DFT results

Li2Sr2Nb4O13 (space group I4/mmm)
functional: r2SCAN
absolute value of the nuclear quadrupole coupling constant of strontium: 1.04 MHz
max. NQR freq. (Sr): 0.174 MHz

Li3Fe2TiO6 (space group P-1)
functional: r2SCAN+U
electron band mass: 7.60 m_e

Mg₂Ag₃Ge (space group P6₃/mmc)
functional: r2SCAN
orbital-resolved DOS at E_F for Ag 4d (eV⁻¹ per Ag atom): 0.042
orbital-resolved DOS at E_F for Ge 4s (eV⁻¹ per Ge atom): 0.027
orbital-resolved DOS at E_F for Ge 4p (eV⁻¹ per Ge atom): 0.48

SrPd₂P₂ (space group I4/mmm)
functional: r2SCAN
modulus of rigidity (G): 53.4 GPa
Young's modulus: 138 GPa
Poisson's ratio (μ): 0.30
crystallographic density D_x: 6.82 g/cm3
inverse volume compressibility: 112 GPa
elastic anisotropy index Aᵁ: 0.20

La8NTe3S3 (space group R-3m)
functional: r2SCAN+rVV10
V_zz(S): -0.92 ×10²¹ V/m²
EFG asymmetry parameter η at the S site: 0.30
absolute value of the nuclear quadrupole coupling constant of sulfur: 1.54 MHz
max. NQR freq. (S): 0.782 MHz

Ni5Pd5Pt2 (space group C2/m)
functional: r2SCAN
mean Bader basin volume V_Bader of Ni: 10.6 Å^3
mean Bader basin volume V_Bader of Pd: 14.7 Å^3
mean Bader basin volume V_Bader of Pt: 16.9 Å^3

PbMg₃Cl₈ (space group R3̄m)
functional: r2SCAN+rVV10
hole eff. mass (ab plane): 1.2 m_e
hole effective mass along the c axis: 7.6 m_e

CaLaNi₂ (space group Amm2)
functional: r2SCAN
ρλ along the worst axis: 21.8 ×10⁻¹⁶ Ω m²

PbPdP₂O₇ (space group Pnma)
functional: r2SCAN
d_NN(P–O): 1.48 Å
d_NN(Pd–O): 2.02 Å
d_NN(Pb–O): 2.49 Å

NaCuIn₂Se₄ (space group I4̄)
functional: r2SCAN+rVV10
formation enthalpy: -0.7 eV/atom

Na₂MnPuS₄ (space group P2/m)
functional: r2SCAN
calculated bandgap: 0.4 eV

HfZr3O (space group Pm-3m)
functional: r2SCAN
modulus of rigidity (G): 72.8 GPa
Young's modulus: 185 GPa
Poisson's ratio (μ): 0.27
crystallographic density D_x: 8.34 g/cm3
inverse volume compressibility: 135 GPa
elastic anisotropy index Aᵁ: 0.30

beta-K₃AlF₆
functional: HSE06
calculated min. direct gap: 8.92 eV
calculated band gap including spin-orbit coupling: 8.91 eV

C₂₀H₂₄N₄O₆ (space group P1̄)
functional: r2SCAN+rVV10
energy above the hull (EAH): 172 meV per atom
cohesive energy of the solid: 4.86 eV/atom
crystallographic density D_x: 1.44 g/cm3

MgZn₄Sn (space group F4̄3m)
functional: r2SCAN
average net Bader charge per Mg atom: 1.55 e
average net Bader charge per Zn atom: -0.31 e
average net Bader charge per Sn atom: -0.30 e

SrRh₆Sn₃Si (space group P6̄m2)
functional: r2SCAN
ω_p: 3.00 eV
rms electron group velocity at E_F: 3.13 ×10⁵ m/s
figure of merit ρ_0λ: 20.6 ×10⁻¹⁶ Ω m²
ω_p,min: 2.92 eV
largest intraband plasma frequency: 3.04 eV
electrical resistivity times electron mean free path (ρ·λ) for transport along the best axis: 18.9 ×10⁻¹⁶ Ω m²

Na5GaGe2 (space group P21/m)
functional: r2SCAN
modulus of rigidity (G): 12.4 GPa
Young's modulus: 31.3 GPa
Poisson's ratio (μ): 0.26
crystallographic density D_x: 2.61 g/cm3
inverse volume compressibility: 21.3 GPa
elastic anisotropy index Aᵁ: 1.4

ZnTiF6 (space group R-3)
functional: r2SCAN
in-plane (ab) electron effective mass: 18 m_e

Zr₃CoB₇ (space group Cmcm)
functional: r2SCAN
orbital-resolved DOS at E_F for Zr 4d (eV⁻¹ per Zr atom): 0.42
orbital-resolved DOS at E_F for Co 3d (eV⁻¹ per Co atom): 0.99
orbital-resolved DOS at E_F for B 2p (eV⁻¹ per B atom): 0.10

La₂Pd₄Sb₃P (space group P4̄m2)
functional: r2SCAN
average net Bader charge per La atom: 1.63 e
average net Bader charge per Pd atom: -0.62 e
average net Bader charge per Sb atom: -0.08 e
average net Bader charge per P atom: -0.54 e

PbCrO4 (space group Pnma)
functional: r2SCAN
electron occupation of the 6s subshell per lead atom: 1.9
DOS-weighted average of E − E_VBM over occupied Pb 6s states: -5.21 eV
electron occupation of the 6p subshell per lead atom: 0.7
DOS-weighted average of E − E_VBM over occupied Pb 6p states: -3.51 eV
electron occupation of the 3d subshell per chromium atom: 3.9
DOS-weighted average of E − E_VBM over occupied Cr 3d states: -3.98 eV

Sc3TaIr4 (space group I4/mmm)
functional: r2SCAN
CIELAB lightness L*: 71
redness (a*): 6
CIE 1976 b* coordinate: 5
CIELAB chroma: 8

Sr₂InSn₅ (space group Immm)
functional: r2SCAN
average net Bader charge per Sr atom: 1.27 e
average net Bader charge per In atom: -0.19 e
average net Bader charge per Sn atom: -0.47 e

HfSbH (space group P-6m2)
functional: r2SCAN
hole eff. mass (ab plane): 0.020 m_e
hole effective mass along the c axis: 1.1 m_e